When O vacancy in a-InGaZnO4 (quench rate 3 K/ps) (168-atom sample no. 7) is calculated with DD-PBE0 (remark: a learned potential made the glass; not checked against measurements), the depth of the thermodynamic transition level ε(+2/0) below the CBM, using the most stable site for each charge is 0.53 eV.